Calculated properties

We ran a mean-field microkinetic model on optB88-vdW//rev-vdW-DF2 (worse than guessing on published processes) on thermal atomic layer deposition of W on W(110) using WBr5, HI and H2, pulsed in that order (doses: 10 Pa for 2 s then 100 Pa for 10 s then 100 Pa for 10 s, with 5 s purges) (remark: this model missed its lab check; depends on steps whose barriers are unknown; the window has gaps) and found that its low-temperature edge of the ALD window for temperatures scanned from 50 to 400 °C is 100 °C and its T_max of the ALD window (temperature scan from 50 to 400 °C) is 400 °C.

When Ru-on-Ru(10-11) thermal ALD (Ru(PhEt)(chd) → O2) (doses: 10 Pa for 2 s then 100 Pa for 10 s, with 5 s purges, PhEt: ethylbenzene, chd: 1,3-cyclohexadiene) is calculated with a mean-field microkinetic model on optB88-vdW//rev-vdW-DF2 (worse than guessing on published processes) (remark: this model missed its lab check; the model has no sink for the precursor's carbon, so any that stays limits growth; saturation is unsure, as dense layers rebuild the surface; near this end, the lack of growth may be false, as a ligand can't leave in the model), the low-temperature edge of the ALD window for temperatures scanned from 50 to 400 °C is 200 °C.